Calculated properties

| formula | symmetry | case | method | minimum P-Cu distance [Å] | distance of the phosphorus atom from its nominal lattice position [Å] |
|---|---|---|---|---|---|
| Cu | Fm-3m | Mn-P pair (Mn on Cu's site and P on Cu's site), 108-site supercell, 2.56 Å apart, on lattice sites 2.53 Å apart, sharing 4 host neighbours | r²SCAN | 2.47 | 0.05 |